Calculated properties

[DFT-PBEsol] orthorhombic LiLaCdSbAs [Pmmm], SL with (m, n) = (2, 2): volume = 23.2 Å³ per atom
[SevenNet-0 (machine-learned potential)] trigonal Li2CuHgSb2 [P3m1], SL with (m, n) = (2, 2): volume = 21.4 Å³ per atom